Calculated properties

* ordered IrSn1.75Ge0.25 in P-43m: r2SCAN ΔE_f -0.27 eV atom⁻¹
* La2Ni2In in P4/mbm: r²SCAN, for the best-conducting or the mean polarisation (remark: above a zero of ε1 at 1.18 eV that is too damped to count) E_pl of the lowest plasmon mode (best-conducting or average polarization) 12.27 eV